Simulation summary

Compound & Space group & Case & Theory & Remark & Substitution energy [eV] \\
\hline
τ-Co$_{20}$Al$_{3}$B$_{6}$ & - & substitutional Br impurity at the B site, 1-in-6 replacement & optB88-vdW & doubtful: it includes the strain energy of another functional's geometry & 4.38 \\
Mg-Ta-Ir compound Mg$_{3}$TaIr$_{4}$ & P4/mmm, no. 123 & substitutional Fe impurity at the Ir site, 1-in-16 replacement & PBEsol & - & 1.60 \\
sodium tetrathiotantalate & I$\bar{4}$2m, no. 121 & substitutional Ru impurity at the Ta site, 1-in-5 replacement & MACE-MPA-0 (machine-learned potential) & - & 4.65 \\
Tl$_{5}$Te$_{2}$Br & I4/mcm, no. 140 & substitutional Cl impurity at the Br site, 1-in-4 replacement & r2SCAN+rVV10+SOC & doubtful: it includes the strain energy of another functional's geometry & -0.09 \\
magnesium tantalum nitride (MgTaN$_{2}$) & I4$_{1}$/amd, no. 141 & substitutional C impurity at the N site, 1-in-16 replacement & PBEsol & doubtful: the cell isn't fully relaxed & 2.32 \\
CuInTe2 & I-42d & Sb substituting for In, 1 in 8 & HSE06 & - & 1.90 \\
Sr2PbO4-type dicadmium stannate & - & substitutional Ge impurity at the Sn site, 1-in-4 replacement & PBEsol & - & 0.17 \\
NpOSe & P4/nmm, no. 129 & substitutional Cl impurity at the Se site, 1-in-8 replacement & r2SCAN & - & -2.99 \\